Q: What does r²SCAN+U give for Li₄FeSbO₆ in #5?
A: The density is 4.48 g/cm³ and the energy above competing phases is -9 meV/atom.

Q: What does DFT-r2SCAN give for tetragonal strontium tungstate?
A: The density is 6.33 g/cm³, the energy above competing phases is -122 meV/atom and the cohesive energy is 6.41 eV/atom.
In the lab, it shows a density of 6.35 g/cm³ (scheelite, calculated from X-ray cell).

Task: estimate the DFT-r2SCAN result for YTi₄N₆ in #63.
Answer: density 5.24 g/cm³, energy above competing phases -27 meV/atom, cohesive energy 6.52 eV/atom and states at Fermi level 0.16 per eV per atom

Q: What does r²SCAN+U give for CaCrF5 in C2/c?
A: The density is 3.14 g/cm³ and the energy above competing phases is 7 meV/atom.

Q: What does DFT-r2SCAN give for Sr₂CuZn₃ in #44?
A: The density is 4.92 g/cm³, the cohesive energy is 2.17 eV/atom and the states at Fermi level is 0.637 per eV per atom.

Task: estimate the r²SCAN+U result for LiFe₈O₁₂ in #1.
Answer: density 4.84 g/cm³ and energy above competing phases 12 meV/atom

Q: What does DFT-r2SCAN give for NiRh₃Zn₄ in #123?
A: The density is 10.14 g/cm³, the energy above competing phases is 5 meV/atom, the cohesive energy is 3.76 eV/atom and the states at Fermi level is 0.42 per eV per atom.

Q: What does r²SCAN+rVV10 give for AgCu₂SbTe₄ in #121?
A: The density is 6.19 g/cm³, the energy above competing phases is 40 meV/atom, the cohesive energy is 3.06 eV/atom and the states at Fermi level is 0.13 per eV per atom.

Q: What does DFT-r2SCAN give for HfMoN₂ in #123?
A: The density is 11.36 g/cm³, the energy above competing phases is 211 meV/atom, the cohesive energy is 6.46 eV/atom and the states at Fermi level is 0.29 per eV per atom.

Q: What does r²SCAN+rVV10 give for PbTi(BO₃)₂ in #148?
A: The density is 5.49 g/cm³, the energy above competing phases is 26 meV/atom and the cohesive energy is 6.39 eV/atom.

Task: estimate the vdW-DF-cx result for IrSbSe₄ in #12.
Answer: density 7.57 g/cm³ and energy above competing phases 13 meV/atom

Q: What does DFT-r2SCAN give for GaAl₂N₃ in #8?
A: The density is 4.27 g/cm³, the energy above competing phases is 6 meV/atom and the cohesive energy is 5.36 eV/atom.